DFT results

At the SCAN level, IrAu (Pm-3m) shows a N(E) within ~0.2 eV of EF of 1.424 states/eV per atom, an average band velocity magnitude at EF of 3.995 10⁵ m/s, a direction-averaged ωp of 7.859 eV and a direction-averaged ρλ of 4.745 10⁻¹⁶ Ω m².

At the optB88-vdW level, W₃MoSSe₇ (P3m1) shows a directional harmonic mean hole mass ⟨1/mh*⟩⁻¹ of 1.008 m₀.

At the MACE-MPA-0+D3(BJ) (machine-learned potential) level, LaScTe₃ (P3m1) (on the lattice of LaAlTe3) shows a modulus of rigidity (Hill average) of 6.00 GPa, a Young's modulus (Voigt–Reuss–Hill average) of 17.06 GPa, a single-crystal elastic constant C11 of 41.99 GPa, a single-crystal elastic constant C12 of 26.97 GPa, a single-crystal elastic constant C13 of 35.89 GPa and a single-crystal elastic constant C33 of 65.13 GPa.

At the optB88-vdW level, VNbMo₂O₁₀ (P4mm) shows a net magnetization of 0.0 μ_B/atom.

At the DFT-PBEsol level, In₃GaPSb₃ (Pmm2) (+2.25% biaxial strain in the (001) plane) shows a maximum first-shell P–neighbour separation r_max of 2.628 angstrom and a perpendicular strain ε⊥ along the (001) normal of -2.527 %.

At the PBE+U level, Li₄Cu₂Mn₃F₁₈ (C2) shows a formation energy of -2.7 eV atom⁻¹.

According to PBE0@PBE, AlInO₃ (R-3c) (+2% biaxial strain in the (0001) plane) has a theoretical band gap of 3.8 eV.

At the DFT-PBE level, double perovskite strontium magnesium tungstate (I4/m) (-2.4% biaxial strain in the (001) plane) shows a strain-induced change in total energy of 11.15 meV atom⁻¹ and a ⟨σ∥⟩ (tension positive) of -5.792 GPa.

At the DFT-PBEsol level, Cd₂SSe (P-4m2) (+3% biaxial strain in the (001) plane, other dimensions held) shows an average nearest-neighbor distance ⟨dNN⟩ of 2.613 angstrom, a minimum first-shell distance around Cd of 2.593 angstrom and a maximum first-shell Cd–neighbour separation r_max of 2.674 angstrom.

According to PET-OMat-S (machine-learned potential), Sc₂CoSiP₄ (P-6m2) (remark: without LO-TO splitting) has a maximum zone-center phonon frequency (no LO-TO splitting) of 504 1/cm.

At the DFT-PBEsol level, Co₄NiSi₁₀ (Immm) (+1.6% biaxial strain in the (001) plane) shows a theoretical band gap of 0.0 eV.

At the MACE-MPA-0+D3(BJ) (machine-learned potential) level, Ga₄Al₂P₃Sb₃ (P-4m2) (P-4m2 order with 22% unlike pairs) shows a total energy with respect to the P-4m2 configuration with 44% unlike-atom pairs of 0.606 meV atom⁻¹.

At the PET-OMat-S (machine-learned potential) level, PdIrSi (P-62m) (remark: without LO-TO splitting) shows a maximum zone-center phonon frequency (no LO-TO splitting) of 379 1/cm.

According to SevenNet-0 (machine-learned potential), LaScTa₂O₈ (Cm) (+0.75% uniaxial strain along [001]) has a strain-induced change in total energy of 0.307 meV atom⁻¹ and a uniaxial stress (tension positive) of 0.931 GPa.

According to DFT-PBEsol, Ta₆CN₂ (P312) has a unit cell dimension a of 5.299 angstrom, a length of lattice vector c of 4.909 angstrom, a density of 15.66 g/cm³ and an average nearest-neighbor distance ⟨dNN⟩ of 2.152 angstrom.

According to MACE-MPA-0 (machine-learned potential), cubic BaZrO3 (Pm-3m) (started as Pm-3m) has a K0 of 150 GPa.

According to GW (G0W0 from LDA), BaMg₂Bi₂ (P-3m1) (+2.4% uniaxial strain along [0001]) has a theoretical min. direct gap of 1.094 eV.

According to DFT-r2SCAN, Ta2MoGeSi5 (Cm) (remark: doubtful: it includes the strain energy of another functional's geometry) has a formation energy of -0.3 eV atom⁻¹.

At the PBE+D3(BJ) level, SnSi₅C₆ (R3) (+0.8% biaxial strain in the (0001) plane) shows a theoretical min. direct gap of 2.961 eV.

According to DFT-PBEsol, Sc₂CO (R-3m) (on the lattice of In2CO) has a theoretical band gap of 0.0 eV.

At the DFT-PBEsol level, RbFePBr (Cc) (remark: doubtful) shows an atomic volume of 26 Å3/atom.

According to DFT-PBE, GeSi₃ (P3m1) (+1.2% biaxial strain in the (0001) plane) has an atomic volume of 22 Å3/atom.

According to GFN1-xTB (tight binding), GaInN₂ (P-4m2) (at 1.5 GPa) has a lowest optical-branch frequency at the BZ center (negative for an imaginary mode) of 102.2 1/cm.

At the MS2 level, cubic SrRuO3 (Pm-3m) (remark: doubtful) shows a N(E) within ~0.2 eV of EF of 0.235 states/eV per atom.